Computed values

Task: estimate the r2SCAN result for orthorhombic Ni$_2$Si$_4$TaTi (Pmm2, orthorhombic).
Answer: Θ$_D$ (elastic) 465.2 K

Task: estimate the PBEsol result for monoclinic Hf$_5$Pd (P2/m, monoclinic).
Answer: N(E) within ~0.4 eV of E$_F$ 1.167 states/eV per atom

Task: estimate the HSE06 result for the point defect O$_{\mathrm{Cl}}$ in rock-salt muriate of potash (doped with 6.25% oxygen).
Answer: net magnetic moment of the simulation cell (spin only) 1 μ_B and maximum spin magnetic moment on a single atom 0.951 μ_B

Task: estimate the PBEsol result for the (11$\bar{2}$0) surface of trigonal AlMoN$_2$ (P3m1, trigonal) (slab thickness = 9.0 Å).
Answer: N(E) within ~0.2 eV of E$_F$ 0.296 states/eV per atom